DFT results

Task: estimate the r2SCAN result for tetragonal AgCa2Zn7 (space group P-4m2, No. 115).
Answer: calculated bandgap energy 0.00 eV

Task: estimate the r2SCAN+rVV10 result for SrPb2S3 (space group Immm).
Answer: calculated bandgap energy 1.70 eV

Task: estimate the r2SCAN+rVV10 result for monoclinic F5GaIn2 (space group C2/c, No. 15).
Answer: electron effective mass me* along the b direction 0.46 m0, me* at 3° from c 0.60 m0 and electron effective mass m* along a direction tilted 3° from the reciprocal axis a* 0.69 m0

Q: What does r2SCAN give for tetragonal CoGa5 (space group I4/mcm, No. 140)?
A: The Drude plasma energy ħΩ_p is 2.71 eV, the RMS Fermi velocity is 3.91 ×10⁵ m/s, the ρλ is 28.4 ×10⁻¹⁶ Ω m², the ħω_p,min is 2.71 eV, the max. plasma freq. is 2.71 eV and the resistivity × MFP along the best axis is 27.8 ×10⁻¹⁶ Ω m².

Q: What does r2SCAN give for hexagonal LaP4Pd6 (space group P-6m2, No. 187)?
A: The Drude plasma energy ħΩ_p is 3.15 eV, the RMS Fermi velocity is 3.94 ×10⁵ m/s, the ρλ is 20.8 ×10⁻¹⁶ Ω m², the ħω_p,min is 2.74 eV, the max. plasma freq. is 3.84 eV and the resistivity × MFP along the best axis is 14.7 ×10⁻¹⁶ Ω m².

Q: What does r2SCAN give for triclinic Al4Cu7Ga (space group P-1, No. 2)?
A: The stiffness coefficient c45 is -0.6 GPa, the stiffness coefficient c46 is 14.7 GPa and the stiffness coefficient c56 is -2.1 GPa.

Task: estimate the r2SCAN result for cubic Ca12Cu6Ga (space group Im-3, No. 204).
Answer: Drude plasma energy ħΩ_p 2.28 eV, RMS Fermi velocity 2.78 ×10⁵ m/s and ρλ 28.2 ×10⁻¹⁶ Ω m²

Q: What does r2SCAN give for monoclinic Sc8SiTe3 (space group Pm, No. 6)?
A: The stiffness coefficient c46 is 0.8 GPa.